cubic ordered LiTa0.5Nb0.5O3 (space group Fm-3m, #225), under an applied pressure of 7.5 GPa by HSE06@PBE -> theoretical smallest direct gap 3.909 eV
In2GaN3 (space group Cm) by DFT (PBEsol) -> average volume per atom 14 Å³ per atom
monoclinic Ga2AsN (space group Cm, #8) by PET-OMAD-S (machine-learned potential) -> average volume per atom 16 Å³ per atom
orthorhombic CsGeI2Br (space group Pmmm, #47) by DFT (PBEsol) -> distance from I to its farthest first-shell neighbor 2.996 Å